Simulation summary

According to r2SCAN on HSE06 geometries, the titanium-zirconium pair (Ti(Al)–Zr(Al)) in wurtzite aluminum nitride (charge +1, spin 1/2, about Cs symmetry, nucleus: N with 3 Al at 1.88 to 1.93 Å, 1 Ti at 2.05 Å and 1 Zr at 2.87 Å, 2.05 Å from the atom with the most spin) (remark: in a test radical the isotropic part was over 25% off the all-electron value) has a ¹⁴N Fermi contact hyperfine constant of -0.34 MHz and a dipolar hyperfine coupling T of ¹⁴N (A∥ = A_iso + 2T) of 1.83 MHz.
At the HSE06 level, the carbon-hydrogen pair (C(B)–H(i)) in hexagonal boron nitride (at the measured lattice, charge +1, spin 1/2, about C3v symmetry, nucleus: N with 3 B at 1.43 to 1.46 Å, 3.23 Å from the atom with the most spin, mean of 3 alike) (remark: this charge is never the stable one) shows a ¹⁴N Fermi contact hyperfine constant of 1.38 MHz, a dipolar hyperfine coupling T of ¹⁴N (A∥ = A_iso + 2T) of 1.72 MHz, a CQ(¹⁴N) of -0.09 MHz, an integrated spin magnetization in the atom's Voronoi volume of 0.033 electrons, a s-projected spin magnetization within the atom's PAW sphere of 0.001 electrons and a site-projected net spin of p character (PAW sphere) of 0.024 electrons.
According to r2SCAN on HSE06 geometries, a cadmium dopant on a gallium site (Cd(Ga)) in wurtzite gallium(III) nitride (charge 0, spin 1/2, about Cs symmetry, nucleus: N with 3 Ga at 1.90 to 1.92 Å and 1 Cd at 2.14 Å, 3.56 Å from the atom with the most spin, mean of 2 alike) (remark: in a test radical the isotropic part was over 25% off the all-electron value) has a ¹⁴N Fermi contact hyperfine constant of 3.09 MHz and a dipolar hyperfine coupling T of ¹⁴N (A∥ = A_iso + 2T) of 2.97 MHz.